DFT results

Task: estimate the r2SCAN+rVV10 result for the band of the C-C stretch of CH bonded to two C and Hf (the lower in wavenumber of 2 such; one mode per cell) at the reacting site after the step O-Hf(C5H5)(NMe2)(OH)* + H2O → O-Hf(C5H5)(OH)2* + HNMe2 (earlier: HfCp(NMe2)3 binds at O-H and loses NMe2 as HNMe2, then H2O replaces the grafted group's NMe2 with OH, releasing HNMe2) on hydroxylated α-cristobalite SiO2(101) (single silanols, 4.9 OH/nm²) (simulation cell of 1.6 nm²) (remark: such values missed their lab check in r2SCAN+rVV10; the product may have lower forms).
Answer: harmonic vibrational frequency 1145 cm⁻¹ and harmonic frequency of the deuterated isotopologue (D replacing H) 1086 cm⁻¹

Q: What does r2SCAN+rVV10 give for the band of the Si-H stretch of SiH3 bonded to Si (the lower in wavenumber of 2 such; 2 modes per cell) at the reacting site after the step SiH3CH3(g) → SiH3* + CH3* (at two bonded surface atoms (bare Si and bare Si)) on otherwise hydrogen-terminated Si(110) surface (simulation cell of 1.3 nm²) (remark: the product may have lower forms)?
A: The intensity-weighted ⟨ν̃_harm⟩ is 2199 cm⁻¹, the band position with Morse anharmonic correction is 2122 cm⁻¹ and the harmonic frequency of the deuterated isotopologue (D replacing H) is 1581 cm⁻¹.

Task: estimate the rev-vdW-DF2 result for the band of the rock of NH2 bonded to Si (the 2nd highest in wavenumber of 3 such; one mode per cell) at the reacting site before the step N-H* + N-Hf(NH2)3* → (N)2Hf(NH2)2* + NH3 (earlier: HfCl4 binds at N-H and loses Cl as HCl, then NH3 replaces the grafted group's Cl with NH2, releasing HCl (three times)) on β-Si3N4(0001) functionalized with NH2 at 6.0/nm² and NH at 6.0/nm² (simulation cell of 1.5 nm²) (remark: such values missed their lab check in r2SCAN+rVV10).
Answer: harmonic vibrational frequency 922 cm⁻¹